| Crystal | Symmetry | System | Functional | Remark | Result |
|---|---|---|---|---|---|
| tetragonal Nb3B2 (101) surface | #127 | slab thickness = 4.3 Å | r2SCAN+SOC | - | density of states within about 0.2 eV of the Fermi level 0.620 states/eV per atom |
| trigonal Al2ScSi2 | #164 | - | LDA | - | density of states within about 0.2 eV of the Fermi level 0.373 states/eV per atom |
| rhombohedral SnIn2Au2Pd3 (11-20) surface | #160 | slab thickness = 11.1 Å | HSE06 | - | work function 4.46 eV |
| orthorhombic Cu3CaO4 | #65 | Y-for-Ca substitution, 1/4 substitution | r2SCAN+D3(BJ) | - | substitution energy -1.58 eV |
| La2Pd4ZnAl3 | C222 | Ba substituting for La, 1 in 8 | vdW-DF3-opt1 | doubtful: it includes the strain energy of another functional's geometry | substitution energy 0.89 eV |
| rhombohedral Y2PTe (11-20) surface | #166 | slab thickness = 4.1 Å | LDA | - | work function 3.37 eV |
| orthorhombic dicadmium stannate | - | Ag-for-Cd substitution, 1/8 substitution | r²SCAN | - | lattice constant a 5.594 Å; lattice constant b 9.969 Å; lattice constant c 3.188 Å; mean distance from the doped site to its 6 nearest neighbours 2.380 Å; change in volume per atom 0.104 % |
| trigonal ZrHfSbAs (11-20) surface | #164 | slab thickness = 9.7 Å | PBEsol | - | work function 4.02 eV |
| orthorhombic Al3InAs4 | #24 | neutral vacant As site (next to 3 Al and 1 In), pure-element reservoirs, 32-atom supercell | HSE06 | doubtful: it includes the strain energy of another functional's geometry | defect formation energy 3.86 eV |
| Mn2Ga | I4/mmm | - | LDA | - | density of states within about 0.4 eV of the Fermi level 0.967 states/eV per atom |
| tetragonal Zn2Rh4HfMg | #123 | - | vdW-DF3-opt1 | - | density of states within about 0.4 eV of the Fermi level 0.406 states/eV per atom |
| Pb3Sn2HgSe6 | P-1 | Al substituting for Pb (site 2 of 2), 1 in 9 | rev-vdW-DF2 | doubtful: it includes the strain energy of another functional's geometry | substitution energy -0.26 eV |